Q: What does AM05 give for CaH4O2BrCl (Cm) (on the lattice of SrH4O2BrCl)?
A: The calculated smallest direct gap is 4.915 eV.

Q: What does DFT-HSE06 give for ZrPtPb (F-43m, #216)?
A: The calculated smallest direct gap is 2.053 eV.

Task: estimate the HSE06+D3(BJ) result for Sn2TiS2Se4 (P3m1).
Answer: calculated smallest direct gap 1.000 eV

Task: estimate the GW (G0W0@HSE06) result for Ba<sub>2</sub>OTe (P4/nmm, #129).
Answer: calculated smallest direct gap 3.282 eV
Experiment gives it an optical gap of 3.0 eV (approximate value).

Task: estimate the HSEsol result for InAl3N4 (P3m1) (+2.4% biaxial strain in the (0001) plane, other dimensions held).
Answer: calculated smallest direct gap 2.539 eV

Q: What does DFT-HSE06 give for Al4PAs2Sb (I-42m)?
A: The calculated smallest direct gap is 1.827 eV and the hole mass (harmonic mean over directions) is 0.328 m_e.

Q: What does DFT-HSE06 give for Cd2InGa3O8 (R-3m) (on the lattice of Zn2InGa3O8)?
A: The calculated smallest direct gap is 3.651 eV.

Q: What does DFT-HSE06 give for Hg<sub>4</sub>Zn<sub>4</sub>S<sub>7</sub>Se (P3m1, #156)?
A: The calculated smallest direct gap is 0.694 eV.